First-principles data

MgZnO2 (P3m1) by LDA → volume 11.6 Å3/atom
tantalum niobium phosphide (TaNbP<sub>2</sub>) (Pmm2) by PET-OMAD-S (machine-learned potential) → bulk modulus K 186 GPa
CsGeCl<sub>3</sub> (Pm-3m), at the lattice parameters of CsGeBr<sub>3</sub> by AM05 → calculated E<sub>g</sub>^dir 1.407 eV
CsAu3O2 (P-3m1), -0.75% biaxial strain in the (10-10) plane by PBE (remark: without LO-TO splitting) → ω<sub>max</sub>(Γ) 530 1/cm
In<sub>2</sub>AsSb (P3m1) by PET-OMat-S (machine-learned potential) → volume 33.1 Å3/atom
NbWSe<sub>2</sub>Te<sub>2</sub> (P3m1), ε<sub>biax</sub> = +1.5% in the (0001) plane by rev-vdW-DF2 → strain perpendicular to the (0001) plane -0.772 %
hafnium zirconium selenide (HfZr<sub>3</sub>Se<sub>8</sub>) (P-43m), P = 0.5 GPa by PBEsol → lattice parameter a 6.513 Å, density 6.516 g/cm^3, nearest-neighbor distance averaged over all atoms 2.654 Å, minimum first-shell coordination distance d<sub>min</sub> of Hf 2.571 Å, largest Hf–ligand distance in the first coordination shell 2.571 Å, (V − V<sub>0</sub>)/V<sub>0</sub> -0.546 %
MgGeO<sub>2</sub> (Cmc2<sub>1</sub>), +1.5% [010] uniaxial strain by rev-vdW-DF2 → calculated E<sub>g</sub>^dir 2.446 eV